DFT results

We ran r2SCAN+rVV10 on CrRhS3 (space group No. 148) and found that its ρ is 5.06 g/cm³ and its atomization energy per atom is 4.58 eV atom⁻¹.

When Ru3Te5 (space group No. 166) is calculated with r2SCAN+rVV10, the ρ is 8.44 g/cm³, the formation energy ΔEcp relative to the most competing phases is 359 meV per atom, the atomization energy per atom is 4.10 eV atom⁻¹ and the density of states at the Fermi energy is 0.79 per eV per atom.

We ran r2SCAN on Nb2VO3 (space group No. 123) and found that its ρ is 6.64 g/cm³, its formation energy ΔEcp relative to the most competing phases is 39 meV per atom, its atomization energy per atom is 6.54 eV atom⁻¹ and its density of states at the Fermi energy is 0.41 per eV per atom.

We ran r2SCAN on Al3Si (space group No. 221) and found that its ρ is 2.95 g/cm³, its formation energy ΔEcp relative to the most competing phases is 155 meV per atom, its atomization energy per atom is 3.71 eV atom⁻¹ and its density of states at the Fermi energy is 0.36 per eV per atom.

When PaNi2Ir3 (space group No. 191) is calculated with r2SCAN, the ρ is 16.49 g/cm³, the atomization energy per atom is 6.67 eV atom⁻¹ and the density of states at the Fermi energy is 0.691 per eV per atom.

We ran PBEsol on Zr3O (space group No. 180) and found that its ρ is 6.90 g/cm³, its formation energy ΔEcp relative to the most competing phases is 22 meV per atom and its density of states at the Fermi energy is 0.63 per eV per atom.

When MoGeBi (space group No. 12) (no spin) is calculated with r2SCAN+rVV10, the ρ is 9.85 g/cm³, the atomization energy per atom is 4.25 eV atom⁻¹ and the density of states at the Fermi energy is 0.434 per eV per atom.

Experiment gives Mn2B (I4/mcm) a density of 7.19 g/cm³ (CuAl2 type, X-ray density, X-ray diffraction). When CuAl2-type dimanganese boride is calculated with r2SCAN, the ρ is 7.30 g/cm³, the formation energy ΔEcp relative to the most competing phases is 40 meV per atom, the atomization energy per atom is 4.49 eV atom⁻¹ and the density of states at the Fermi energy is 0.30 per eV per atom.